- diamond-cubic germanium in Fd-3m, substitutional Hg dopant (Hg_{Ge}), at the measured lattice, charge -1, spin 1/2, about Cs symmetry, nucleus: Ge with 3 Ge at 2.42 to 2.44 Å and 1 Hg at 2.59 Å, with the most spin: HSE06 (remark: probably depends on the cell's size; sensitive to the k-mesh; the isotropic part lacks core polarization) ⁷³Ge isotropic HF parameter a -39.1 MHz, b(⁷³Ge) (hyperfine tensor with A∥ = a + 2b) -12.3 MHz